Formula	System	Functional	Remark	NQCC C_Q for ¹⁷O [MHz]	Quadrupolar asymmetry parameter η_Q
underdense amorphous InGaZnO4 of density 5.53 g/cm³	O atom (bonded to 2 Ga and 1 Zn at 1.82 to 1.97 Å), defect-free, melt-quenched sample 7	r2SCAN meta-GGA	such values missed their lab check; a learned potential made the glass	5.88	0.01
amorphous In-Ga-Zn oxide (In:Ga:Zn = 2:1:1)	O atom (bonded to 2 In and 1 Zn; 3.85 Å from the defect) at an O vacancy holding two H (charge +2; as one H on metal and a hydroxyl; the missing O was bonded to 2 In and 2 Zn; nearest metals Zn at 1.9 Å, In at 2.2 Å, In at 2.2 Å, Zn at 2.6 Å and Zn at 3.5 Å)	r2SCAN meta-GGA	such values missed their lab check; a learned potential made the glass	5.81	0.61